Calculated properties

Compound, Case, Functional, Remark, Result
amorphous In-Ga-Zn oxide (In:Ga:Zn = 2:1:3), "Zn atom (bonded to 4 O at 1.89 to 2.05 Å), defect-free, quenched sample 5", r2SCAN with semicore states, such values missed their lab check; a learned potential made the glass, C_Q (e²qQ/h) of ⁶⁷Zn 21.3 MHz
bare NiAl(110), "ordered monolayer of the sulfonic acid C6H6O3S (R-SO3H → RSO3* + ½ H2, R = phenyl)", BEEF-vdW on rev-vdW-DF2 geometries, "not checked against measurements; a small difference, which magnifies errors", reaction energy per additional molecule as coverage goes from 3.46 to 4.33 nm⁻² (negative if favourable) -0.3 eV